Relaxed structures from a DFT study of interstitial Be at the Ga core of the 30° Shockley partial in GaAs (F-43m)

They can include metastable forms and reference structures, such as a clean host or a free molecule. Learned potentials proposed many of the starting structures, and made any amorphous part.

The defect in the perfect supercell (As288BeGa288, charge +1, net moment 1 μB), relaxed in r2SCAN:
577
Lattice="20.8284 -19.6372 0 20.8284 19.6372 0 0 0 16.0337" pbc="T T T"
As 20.829 -17.179 0
Ga 23.144 -16.363 0
As 16.199 -13.907 0
As 23.141 -13.909 0
Ga 18.514 -13.089 0
Ga 25.454 -13.092 0
As 11.572 -10.636 0
As 18.513 -10.636 0
As 25.452 -10.637 0
Ga 13.886 -9.818 0
Ga 20.826 -9.818 0
Ga 27.763 -9.819 0.002
As 13.885 -7.364 0
As 20.826 -7.364 0
As 27.761 -7.364 0.001
Ga 9.259 -6.546 -0.001
Ga 16.199 -6.546 -0.001
Ga 23.139 -6.545 0
Ga 30.067 -6.538 0.007
As 9.257 -4.092 0
As 16.199 -4.092 0
As 23.14 -4.091 0
As 30.079 -4.087 0
As 37.031 -4.058 0.003
Ga 4.633 -3.272 0
Ga 11.572 -3.275 0
Ga 18.513 -3.275 0
Ga 25.453 -3.272 0
Ga 32.386 -3.258 0.007
As 4.628 -0.818 0
As 11.571 -0.82 0
As 18.514 -0.82 0
As 25.455 -0.818 0
As 32.397 -0.809 0.001
As 39.345 -0.809 0
Ga 0.005 0.006 0.001
Ga 6.943 -0.003 0
Ga 13.885 -0.005 0
Ga 20.828 -0.004 -0.001
Ga 27.768 0.002 0
Ga 34.711 0.008 0.001
As 6.94 2.452 0
As 13.884 2.452 0
As 20.83 2.452 0
As 27.771 2.455 0
As 34.714 2.459 0
Ga 9.254 3.265 0.001
Ga 16.2 3.26 0.001
Ga 23.144 3.27 0
Ga 30.084 3.275 0
Ga 37.028 3.277 0
As 9.249 5.721 0
As 16.206 5.721 0.01
As 23.146 5.725 0
As 30.086 5.729 0
Ga 11.561 6.529 0.006
Ga 18.524 6.528 0.002
Ga 25.461 6.544 0
Ga 32.4 6.548 0
As 11.541 8.987 0.004
As 18.532 8.987 0.021
As 25.46 8.999 0
Ga 20.848 9.814 0.002
Ga 27.775 9.819 -0.001
As 20.836 12.268 0.009
As 27.773 12.273 0
Ga 23.154 13.094 0.001
As 23.145 15.547 0
Ga 18.527 16.38 0.006
Ga 13.849 9.774 0.056
Ga 16.231 13.14 0.057
Ga 19.672 -16.361 2.004
As 19.67 -13.908 2.004
As 26.61 -13.911 2.004
Ga 15.042 -13.089 2.004
Ga 21.984 -13.09 2.004
As 15.042 -10.636 2.004
As 21.983 -10.636 2.004
As 28.918 -10.639 2.006
Ga 10.416 -9.818 2.004
Ga 17.356 -9.818 2.004
Ga 24.296 -9.818 2.004
Ga 31.226 -9.821 2.016
As 10.415 -7.364 2.004
As 17.356 -7.364 2.004
As 24.295 -7.364 2.005
As 31.231 -7.367 2.003
Ga 12.729 -6.546 2.004
Ga 19.669 -6.546 2.004
Ga 26.606 -6.544 2.006
Ga 33.534 -6.53 2.038
As 5.787 -4.091 2.004
As 12.728 -4.092 2.004
As 19.67 -4.092 2.004
As 26.61 -4.09 2.004
As 33.556 -4.08 2.002
Ga 8.102 -3.274 2.004
Ga 15.042 -3.275 2.004
Ga 21.983 -3.274 2.004
Ga 28.921 -3.269 2.007
Ga 35.868 -3.257 2.016
As 1.159 -0.815 2.005
As 8.1 -0.82 2.004
As 15.042 -0.82 2.004
As 21.985 -0.819 2.004
As 28.926 -0.816 2.004
As 35.87 -0.808 2.006
Ga 3.474 0.001 2.004
Ga 10.414 -0.004 2.004
Ga 17.357 -0.006 2.005
Ga 24.298 -0.001 2.004
Ga 31.238 0.006 2.006
Ga 38.187 0.007 2.006
As 17.359 2.45 2.006
As 3.47 2.455 2.004
As 10.412 2.451 2.005
As 24.3 2.454 2.004
As 31.242 2.458 2.004
As 38.185 2.459 2.004
Ga 5.784 3.271 2.004
Ga 12.726 3.264 2.006
Ga 19.674 3.265 2.005
Ga 26.614 3.272 2.004
Ga 33.556 3.277 2.004
As 12.725 5.721 2.007
As 19.676 5.721 2.008
As 26.616 5.727 2.004
As 33.557 5.73 2.004
Ga 8.095 6.542 2.006
Ga 15.039 6.527 2.013
Ga 21.991 6.542 2.005
Ga 28.929 6.547 2.004
As 15.052 8.986 2.028
As 21.993 8.997 2.008
As 28.93 9.001 2.004
Ga 17.362 9.815 2.013
Ga 24.308 9.818 2.005
As 17.374 12.269 2.028
As 24.305 12.272 2.006
Ga 19.688 13.101 2.013
Ga 26.62 13.092 2.005
As 19.676 15.551 2.007
Ga 21.993 16.369 2.005
As 20.828 -17.18 4.008
Ga 23.143 -16.363 4.008
As 16.199 -13.907 4.008
As 23.141 -13.909 4.008
Ga 18.514 -13.089 4.008
Ga 25.454 -13.092 4.009
As 11.572 -10.636 4.008
As 18.513 -10.635 4.008
As 25.452 -10.637 4.009
Ga 13.886 -9.818 4.008
Ga 20.826 -9.818 4.008
Ga 27.763 -9.819 4.011
As 13.885 -7.364 4.008
As 20.826 -7.364 4.008
As 27.766 -7.364 4.009
Ga 9.26 -6.546 4.008
Ga 16.199 -6.546 4.008
Ga 23.138 -6.545 4.008
Ga 30.077 -6.542 4.012
As 9.258 -4.092 4.008
As 16.199 -4.092 4.008
As 23.141 -4.091 4.008
As 30.083 -4.09 4.008
As 37.031 -4.085 4.011
Ga 4.633 -3.271 4.008
Ga 11.572 -3.275 4.008
Ga 18.513 -3.276 4.008
Ga 25.453 -3.272 4.009
Ga 32.393 -3.266 4.011
As 4.629 -0.818 4.008
As 11.571 -0.821 4.008
As 18.514 -0.821 4.008
As 25.455 -0.818 4.008
As 32.398 -0.814 4.009
As 39.344 -0.813 4.009
Ga 0.003 0.004 4.009
Ga 6.944 -0.001 4.008
Ga 13.885 -0.005 4.008
Ga 20.828 -0.004 4.008
Ga 27.768 0.001 4.009
Ga 34.711 0.008 4.01
As 6.941 2.453 4.008
As 13.885 2.451 4.009
As 20.83 2.451 4.009
As 27.771 2.455 4.008
As 34.713 2.46 4.009
Ga 9.255 3.269 4.009
Ga 16.2 3.263 4.01
Ga 23.144 3.27 4.008
Ga 30.084 3.276 4.008
Ga 37.028 3.277 4.008
As 9.253 5.724 4.009
As 16.203 5.72 4.012
As 23.146 5.725 4.009
As 30.086 5.729 4.008
Ga 11.565 6.539 4.011
Ga 18.516 6.54 4.009
Ga 25.46 6.545 4.008
Ga 32.4 6.547 4.008
As 11.566 8.996 4.011
As 18.519 8.997 4.012
As 25.461 8.999 4.009
Ga 13.876 9.816 4.02
Ga 20.835 9.818 4.009
Ga 27.775 9.819 4.008
As 13.891 12.27 4.013
As 20.837 12.273 4.012
As 27.774 12.273 4.008
Ga 16.2 13.102 4.021
Ga 23.152 13.094 4.01
As 23.146 15.547 4.009
Ga 18.518 16.372 4.011
Ga 19.671 -16.361 6.012
As 19.67 -13.908 6.012
As 26.611 -13.911 6.012
Ga 15.042 -13.089 6.012
Ga 21.984 -13.09 6.012
As 15.042 -10.635 6.012
As 21.982 -10.636 6.012
As 28.923 -10.639 6.012
Ga 10.416 -9.818 6.012
Ga 17.356 -9.817 6.012
Ga 24.295 -9.818 6.012
Ga 31.233 -9.819 6.012
As 10.416 -7.364 6.012
As 17.356 -7.363 6.012
As 24.295 -7.364 6.012
As 31.24 -7.365 6.012
Ga 12.729 -6.547 6.012
Ga 19.669 -6.546 6.012
Ga 26.607 -6.544 6.012
Ga 33.549 -6.54 6.011
As 5.787 -4.091 6.012
As 12.728 -4.092 6.012
As 19.67 -4.092 6.012
As 26.611 -4.091 6.012
As 33.556 -4.088 6.012
Ga 8.102 -3.274 6.012
Ga 15.042 -3.276 6.012
Ga 21.983 -3.274 6.012
Ga 28.923 -3.27 6.012
Ga 35.868 -3.264 6.012
As 1.159 -0.816 6.012
As 8.1 -0.82 6.012
As 15.042 -0.821 6.012
As 21.985 -0.82 6.012
As 28.927 -0.817 6.012
As 35.871 -0.813 6.012
Ga 3.474 0.001 6.012
Ga 10.414 -0.004 6.012
Ga 17.357 -0.006 6.012
Ga 24.298 -0.001 6.012
Ga 31.239 0.005 6.012
Ga 38.186 0.006 6.012
As 17.359 2.449 6.012
As 3.471 2.455 6.012
As 10.413 2.452 6.012
As 24.3 2.453 6.012
As 31.241 2.458 6.012
As 38.185 2.458 6.012
Ga 5.785 3.272 6.012
Ga 12.726 3.267 6.012
Ga 19.672 3.268 6.012
Ga 26.614 3.272 6.012
Ga 33.555 3.277 6.012
As 12.727 5.723 6.012
As 19.674 5.724 6.012
As 26.616 5.727 6.012
As 33.556 5.73 6.012
Ga 8.095 6.543 6.012
Ga 15.04 6.538 6.012
Ga 21.989 6.543 6.012
Ga 28.93 6.547 6.012
As 15.045 8.995 6.012
As 21.99 8.998 6.012
As 28.93 9 6.012
Ga 17.358 9.818 6.012
Ga 24.305 9.819 6.012
As 17.363 12.273 6.012
As 24.305 12.273 6.012
Ga 19.677 13.097 6.012
Ga 26.62 13.092 6.012
As 19.675 15.549 6.012
Ga 21.991 16.369 6.012
As 20.828 -17.18 8.016
Ga 23.143 -16.363 8.016
As 16.199 -13.907 8.016
As 23.141 -13.909 8.016
Ga 18.514 -13.089 8.016
Ga 25.454 -13.092 8.016
As 11.572 -10.636 8.017
As 18.513 -10.635 8.017
As 25.452 -10.637 8.016
Ga 13.886 -9.818 8.017
Ga 20.826 -9.818 8.017
Ga 27.763 -9.819 8.014
As 13.886 -7.364 8.017
As 20.826 -7.364 8.017
As 27.765 -7.364 8.015
Ga 9.26 -6.546 8.016
Ga 16.199 -6.546 8.017
Ga 23.138 -6.545 8.016
Ga 30.076 -6.542 8.012
As 9.258 -4.092 8.017
As 16.199 -4.092 8.017
As 23.141 -4.091 8.016
As 30.083 -4.09 8.016
As 37.031 -4.085 8.013
Ga 4.633 -3.272 8.016
Ga 11.572 -3.275 8.017
Ga 18.513 -3.276 8.017
Ga 25.453 -3.272 8.016
Ga 32.393 -3.266 8.012
As 4.629 -0.818 8.016
As 11.571 -0.821 8.016
As 18.514 -0.821 8.016
As 25.456 -0.818 8.016
As 32.398 -0.813 8.015
As 39.344 -0.813 8.015
Ga 0.003 0.004 8.015
Ga 6.944 -0.001 8.016
Ga 13.885 -0.005 8.016
Ga 20.828 -0.004 8.016
Ga 27.768 0.001 8.016
Ga 34.711 0.008 8.014
As 6.941 2.453 8.016
As 13.885 2.451 8.016
As 20.83 2.452 8.015
As 27.771 2.455 8.016
As 34.713 2.46 8.016
Ga 9.255 3.269 8.016
Ga 16.2 3.264 8.015
Ga 23.144 3.27 8.016
Ga 30.084 3.276 8.016
Ga 37.028 3.277 8.016
As 9.253 5.724 8.016
As 16.203 5.72 8.012
As 23.146 5.725 8.015
As 30.086 5.729 8.016
Ga 11.565 6.54 8.013
Ga 18.516 6.54 8.015
Ga 25.46 6.545 8.016
Ga 32.4 6.548 8.017
As 11.566 8.996 8.013
As 18.519 8.996 8.012
As 25.461 8.999 8.015
Ga 13.876 9.815 8.004
Ga 20.835 9.818 8.015
Ga 27.775 9.819 8.016
As 13.891 12.27 8.01
As 20.836 12.273 8.012
As 27.774 12.273 8.016
Ga 16.2 13.102 8.004
Ga 23.151 13.094 8.015
As 23.146 15.547 8.015
Ga 18.518 16.372 8.013
Ga 19.672 -16.361 10.02
As 19.67 -13.908 10.021
As 26.61 -13.911 10.02
Ga 15.042 -13.089 10.021
Ga 21.984 -13.09 10.021
As 15.042 -10.636 10.021
As 21.983 -10.636 10.021
As 28.918 -10.639 10.019
Ga 10.415 -9.818 10.021
Ga 17.356 -9.817 10.021
Ga 24.296 -9.818 10.02
Ga 31.226 -9.821 10.008
As 10.415 -7.364 10.021
As 17.356 -7.363 10.021
As 24.295 -7.364 10.02
As 31.231 -7.367 10.021
Ga 12.729 -6.546 10.021
Ga 19.669 -6.546 10.021
Ga 26.606 -6.544 10.018
Ga 33.532 -6.528 9.981
As 5.787 -4.091 10.02
As 12.728 -4.092 10.021
As 19.67 -4.092 10.021
As 26.61 -4.09 10.02
As 33.556 -4.079 10.021
Ga 8.102 -3.274 10.021
Ga 15.042 -3.275 10.021
Ga 21.983 -3.274 10.021
Ga 28.921 -3.269 10.018
Ga 35.868 -3.257 10.008
As 1.159 -0.815 10.02
As 8.1 -0.82 10.02
As 15.042 -0.82 10.021
As 21.985 -0.819 10.021
As 28.926 -0.816 10.02
As 35.87 -0.808 10.018
Ga 3.474 0.001 10.02
Ga 10.414 -0.004 10.02
Ga 17.357 -0.006 10.02
Ga 24.298 -0.001 10.02
Ga 31.238 0.006 10.018
Ga 38.187 0.007 10.018
As 3.47 2.455 10.02
As 10.412 2.451 10.02
As 17.358 2.45 10.019
As 24.3 2.453 10.02
As 31.242 2.458 10.02
As 38.185 2.459 10.02
Ga 5.784 3.271 10.02
Ga 12.726 3.264 10.019
Ga 19.673 3.265 10.019
Ga 26.614 3.272 10.02
Ga 33.556 3.277 10.02
As 12.725 5.722 10.017
As 19.676 5.721 10.016
As 26.616 5.727 10.02
As 33.557 5.73 10.021
Ga 8.094 6.542 10.019
Ga 15.039 6.528 10.011
Ga 21.991 6.542 10.02
Ga 28.93 6.547 10.021
As 15.052 8.988 9.997
As 21.993 8.997 10.016
As 28.93 9.001 10.021
Ga 17.362 9.815 10.011
Ga 24.308 9.818 10.019
As 17.372 12.269 9.997
As 24.305 12.272 10.019
Ga 19.687 13.1 10.011
Ga 26.62 13.092 10.02
As 19.676 15.551 10.017
Ga 21.993 16.369 10.019
As 20.829 -17.179 12.025
Ga 23.144 -16.363 12.025
As 16.199 -13.907 12.025
As 23.141 -13.909 12.025
Ga 18.514 -13.089 12.025
Ga 25.454 -13.092 12.024
As 11.572 -10.636 12.025
As 18.513 -10.636 12.025
As 25.452 -10.637 12.025
Ga 13.886 -9.818 12.025
Ga 20.826 -9.818 12.025
Ga 27.763 -9.819 12.023
As 13.885 -7.364 12.025
As 20.826 -7.364 12.025
As 27.761 -7.364 12.023
Ga 9.259 -6.546 12.025
Ga 16.199 -6.546 12.025
Ga 23.139 -6.545 12.024
Ga 30.066 -6.538 12.017
As 9.257 -4.092 12.025
As 16.199 -4.092 12.025
As 23.14 -4.091 12.025
As 30.079 -4.087 12.024
As 37.03 -4.059 12.021
Ga 4.633 -3.272 12.025
Ga 11.572 -3.275 12.025
Ga 18.513 -3.275 12.025
Ga 25.453 -3.272 12.024
Ga 32.386 -3.257 12.017
As 4.628 -0.818 12.025
As 11.571 -0.82 12.025
As 18.514 -0.82 12.025
As 25.455 -0.818 12.025
As 32.397 -0.808 12.023
As 39.345 -0.809 12.024
Ga 0.005 0.006 12.024
Ga 6.943 -0.002 12.024
Ga 13.885 -0.005 12.025
Ga 20.828 -0.004 12.025
Ga 27.768 0.002 12.024
Ga 34.712 0.008 12.023
As 6.94 2.452 12.025
As 13.884 2.452 12.024
As 20.83 2.452 12.024
As 27.771 2.455 12.025
As 34.714 2.459 12.025
Ga 9.254 3.266 12.024
Ga 16.2 3.26 12.024
Ga 23.145 3.269 12.025
Ga 30.084 3.275 12.024
Ga 37.028 3.277 12.024
As 9.249 5.721 12.024
As 16.206 5.722 12.014
As 23.146 5.725 12.024
As 30.086 5.729 12.025
Ga 11.561 6.529 12.018
Ga 18.524 6.528 12.022
Ga 25.461 6.544 12.025
Ga 32.4 6.548 12.025
As 11.542 8.988 12.021
As 18.532 8.987 12.002
As 25.46 8.999 12.024
Ga 13.85 9.774 11.969
Ga 20.849 9.814 12.021
Ga 27.775 9.819 12.025
As 20.836 12.269 12.014
As 27.773 12.273 12.025
Ga 16.23 13.14 11.969
Ga 23.155 13.095 12.024
As 23.145 15.547 12.024
Ga 18.527 16.379 12.018
As 13.903 12.261 12.059
Ga 19.672 -16.361 14.029
As 19.67 -13.908 14.029
As 26.61 -13.911 14.029
Ga 15.042 -13.089 14.029
Ga 21.984 -13.091 14.029
As 15.042 -10.636 14.029
As 21.983 -10.636 14.029
As 28.918 -10.64 14.029
Ga 10.416 -9.818 14.029
Ga 17.356 -9.818 14.029
Ga 24.295 -9.818 14.029
Ga 31.227 -9.821 14.029
As 10.415 -7.364 14.029
As 17.356 -7.363 14.029
As 24.295 -7.364 14.029
As 31.21 -7.368 14.029
Ga 12.729 -6.546 14.029
Ga 19.669 -6.546 14.029
Ga 26.606 -6.543 14.029
Ga 33.49 -6.498 14.029
As 5.786 -4.092 14.029
As 12.728 -4.092 14.029
As 19.67 -4.092 14.029
As 26.61 -4.09 14.029
As 33.549 -4.059 14.029
Ga 8.101 -3.274 14.029
Ga 15.042 -3.275 14.029
Ga 21.983 -3.274 14.029
Ga 28.92 -3.268 14.029
Ga 35.868 -3.257 14.029
As 1.159 -0.814 14.029
As 8.099 -0.82 14.029
As 15.042 -0.82 14.029
As 21.985 -0.82 14.029
As 28.926 -0.816 14.029
As 35.871 -0.808 14.029
Ga 3.475 0.002 14.029
Ga 10.413 -0.005 14.029
Ga 17.357 -0.005 14.029
Ga 24.298 -0.001 14.029
Ga 31.238 0.006 14.029
Ga 38.188 0.007 14.029
As 3.471 2.456 14.029
As 10.411 2.451 14.029
As 17.358 2.452 14.029
As 24.301 2.453 14.029
As 31.242 2.458 14.029
As 38.185 2.459 14.029
Ga 5.785 3.272 14.029
Ga 12.726 3.262 14.029
Ga 19.674 3.264 14.029
Ga 26.614 3.272 14.029
Ga 33.556 3.277 14.029
As 12.716 5.724 14.029
As 19.677 5.721 14.029
As 26.616 5.727 14.029
As 33.557 5.73 14.029
Ga 8.095 6.542 14.029
Ga 15.043 6.485 14.029
Ga 21.993 6.54 14.029
Ga 28.93 6.546 14.029
As 15.041 9.034 14.03
As 21.993 8.996 14.029
As 28.93 9 14.029
Ga 17.424 9.771 14.028
Ga 24.309 9.818 14.029
Be 15.066 11.439 14.024
As 17.324 12.264 14.029
As 24.303 12.272 14.029
Ga 19.729 13.111 14.029
Ga 26.619 13.092 14.029
As 19.671 15.558 14.028
Ga 21.995 16.37 14.029
As 13.906 12.26 15.995
